When Pd3Au3Sn2 in R-3m is calculated with AM05 (remark: doubtful: it includes the strain energy of another functional's geometry), the heat of formation is -0.26 eV per atom.
We ran DFT (PBEsol) on B1 barium sulfide (ε = +2% along [110], all other strain components zero) and found that its energy relative to the unstrained structure is 2.696 meV atom⁻¹ and its applied uniaxial stress (σ > 0 for tension) is 1.513 GPa.